DFT results

We ran r2SCAN on HfO8Si2Ta in C2/m, monoclinic (remark: doubtful: it includes the strain energy of another functional's geometry) and found that its formation enthalpy is -2.97 eV per atom. We ran PBE on Co5Mg3O8 in Pm, monoclinic (remark: not the ground state; doubtful: it includes the strain energy of another functional's geometry) and found that its formation enthalpy is -1.43 eV per atom. We ran PBE on Er2Fe12P7 in P-6, hexagonal and found that its formation enthalpy is -0.74 eV per atom. When Ag2CuSn in Pm, monoclinic is calculated with PBE (remark: doubtful: it includes the strain energy of another functional's geometry), the formation enthalpy is 0.06 eV per atom. When Mo4STe7 in P3m1, trigonal is calculated with MS2 (remark: doubtful: it includes the strain energy of another functional's geometry), the formation enthalpy is -0.36 eV per atom. We ran PBE+D3(BJ) on AlClInP in R3m, rhombohedral and found that its formation enthalpy is -0.55 eV per atom. When Co2Sm3Sn7 in Cmmm, orthorhombic is calculated with PBE, the formation enthalpy is -0.49 eV per atom. When AgCoCuTi in P4mm, tetragonal is calculated with PBEsol, the formation enthalpy is -0.05 eV per atom. When Cu3Pt3SbSn in Pmm2, orthorhombic is calculated with SevenNet-l3i5 (machine-learned potential), the formation enthalpy is -0.18 eV per atom. When AuKMnS2 in I-4m2, tetragonal is calculated with PET-OMat-S (machine-learned potential) (remark: not the ground state), the formation enthalpy is -0.57 eV per atom. We ran LDA on TeBr2 in P42/mnm and found that its formation enthalpy is -0.39 eV per atom. When Ga2AlPAs2 in Pm is calculated with MACE-MPA-0 (machine-learned potential), the formation enthalpy is -0.43 eV per atom. When B2P3Sb in P3m1, trigonal is calculated with PBE, the formation enthalpy is -0.07 eV per atom. We ran MACE-MPA-0 (machine-learned potential) on BrCaMnP in P4/mmm, tetragonal (remark: not the ground state) and found that its formation enthalpy is -0.71 eV per atom. When GaIn4P2Sb3 in Imm2, orthorhombic is calculated with PBEsol, the formation enthalpy is -0.12 eV per atom. We ran PBE on HfSi4V2Zr in Pm, monoclinic and found that its formation enthalpy is -0.61 eV per atom. When CdMg4S5 in R3m, rhombohedral is calculated with PBEsol, the formation enthalpy is -1.26 eV per atom. We ran PBE+D3(BJ) on PtS2Se2Zr in P2/m, monoclinic and found that its formation enthalpy is -0.85 eV per atom. When Cu2Ni in Fm-3m, cubic is calculated with r2SCAN, the formation enthalpy is 0.48 eV per atom. We ran PET-OMat-S (machine-learned potential) on LaN2V in P4/mmm, tetragonal (remark: not the ground state) and found that its formation enthalpy is -0.55 eV per atom. When TaNb2AsP2 in Cm is calculated with PET-OMat-S (machine-learned potential), the formation enthalpy is -0.84 eV per atom. When Ge2OTeTi2 in P4mm, tetragonal is calculated with PBE, the formation enthalpy is -0.66 eV per atom. We ran PBE on Li3O6SbV2 in C2/m, monoclinic and found that its formation enthalpy is -1.85 eV per atom. We ran PET-MAD-S 1.6 (machine-learned potential) on Pb6S3SeTe2 in C2/m, monoclinic and found that its formation enthalpy is -0.62 eV per atom.